Simulation summary

Q: What does r2SCAN+rVV10 give for In2SnO5 (space group P1, #1)?
A: The volume is 12.3 Å³/atom.

Q: What does r2SCAN+rVV10 give for Zn3SnO5 (space group Pmma, #51)?
A: The volume is 11.6 Å³/atom.

Q: What does r2SCAN meta-GGA give for the (01-12) surface of CoNi2 (space group P-3m1)?
A: The work function is 4.66 eV.

Task: estimate the r2SCAN+rVV10 result for Pb2InSbTe4 (space group R-3m, #166).
Answer: formation energy -0.32 eV/atom

Q: What does r2SCAN meta-GGA give for La2Co3Ni7 (space group P6/mmm, #191)?
A: The formation energy is -0.14 eV/atom.

Task: estimate the r2SCAN meta-GGA result for a (001)-oriented surface of YCrCoSi2 (space group P4/nmm, #129).
Answer: surface energy 1.81 J/m2

Q: What does r2SCAN meta-GGA give for TiNbMn2 (space group Fm-3m, #225)?
A: The largest atomic moment is 0.82 μB, the magnetisation is 0.13 T and the size of the spin polarisation at Fermi level is 44 %.

Q: What does r2SCAN+rVV10 give for ScSbN (space group P21/m, #11)?
A: The calculated band gap is 0.00 eV.